Computed values

| Formula | Symmetry | Case | lab value | Functional | Remark | Calculated bandgap [eV] |
|---|---|---|---|---|---|---|
| Sc3AsTe3 | I4132 | - | - | hybrid DFT (HSE06) | - | 0.00 |
| TiP4O12 | Pbcn | - | - | hybrid DFT (HSE06) | - | 4.62 |
| CoIn24Si23O72 | P312 | - | - | hybrid DFT (HSE06) | - | 2.41 |
| Y2ZrN | Immm | - | - | r2SCAN+rVV10 | - | 0.00 |
| K6OTe2 | Fm-3m | - | - | r2SCAN+rVV10 | - | 1.77 |
| Dy3Au3Sb4 | I-43d | - | - | hybrid DFT (HSE06) | 4f levels left out | 0.95 |
| beta-cadmium indium selenide | I-4 | no spin | CdIn2Se4 (β, I-4): band gap = 1.3 eV (indirect, absorption edge) | r2SCAN+rVV10 | - | 1.41 |
| Sb2AsSe2 | C2/m | - | - | r2SCAN+rVV10 | - | 0.11 |
| Mg9Sn5 | P63/m | - | - | hybrid DFT (HSE06) | - | 0.00 |
| Cs6MgTe4 | P63mc | - | - | hybrid DFT (HSE06) | - | 2.45 |
| LaAgO2 | R-3m | - | - | hybrid DFT (HSE06) | - | 4.23 |
| PbSb2O6-type calcium metaantimonate | - | - | band gap = 3.6 eV (layered structure) | DD-r2SCANH with spin-orbit coupling | - | 6.34 |